First-principles data

monoclinic Ac2CeNa3Se6 (C2/m)
functional: r2SCAN+rVV10
sizes of spin moments (with spin-orbit coupling, Ce): 1.01 μB

orthorhombic CoYbC2 (Amm2)
functional: DFT-r2SCAN
sizes of spin moments (with spin-orbit coupling, Yb): 0.38 μB
sizes of spin moments (with spin-orbit coupling, Co): 0.46 μB
net spin moment (with spin-orbit coupling): 0.81 μB per formula unit

monoclinic Pt2Ni3Mn2 (C2/m)
functional: DFT-r2SCAN
sizes of spin moments (with spin-orbit coupling, Mn): 3.78 μB
sizes of spin moments (with spin-orbit coupling, Ni): 0.53 μB

tetragonal UPTe (I4/mmm)
functional: DFT-r2SCAN
sizes of spin moments (with spin-orbit coupling, U): 1.91 μB

monoclinic NpPb2AgO8 (C2/m)
functional: DFT-r2SCAN
sizes of spin moments (with spin-orbit coupling, Ag): 0.19 μB
sizes of spin moments (with spin-orbit coupling, Np): 0.85 μB

SrHgNiF6 (P-31c)
functional: r2SCAN+U
sizes of spin moments (with spin-orbit coupling, Ni): 1.75 μB
net spin moment (with spin-orbit coupling): 2.00 μB per formula unit

cubic Ta3NpK4O12 (Im-3m)
functional: DFT-r2SCAN
sizes of spin moments (with spin-orbit coupling, Np): 1.64 μB
net spin moment (with spin-orbit coupling): 1.88 μB per formula unit

PbAcAg2F8 (P-1)
functional: DFT-r2SCAN
sizes of spin moments (with spin-orbit coupling, Ag): 0.31 μB
net spin moment (with spin-orbit coupling): 0.98 μB per formula unit

orthorhombic Cu2BiO4 (Fddd)
functional: r2SCAN+U
sizes of spin moments (with spin-orbit coupling, Cu): 0.62 μB

monoclinic Sn2PuInBr8 (P2/m)
functional: r2SCAN+rVV10
sizes of spin moments (with spin-orbit coupling, Pu): 4.64 μB
net spin moment (with spin-orbit coupling): 4.85 μB per formula unit

Ba3PuNb2O9 (P-3m1)
functional: DFT-r2SCAN
sizes of spin moments (with spin-orbit coupling, Pu): 3.95 μB

tetragonal SnZn2Rh4Fe (P4/mmm)
functional: DFT-r2SCAN
sizes of spin moments (with spin-orbit coupling, Fe): 3.48 μB
sizes of spin moments (with spin-orbit coupling, Rh): 0.33 μB
net spin moment (with spin-orbit coupling): 4.59 μB per formula unit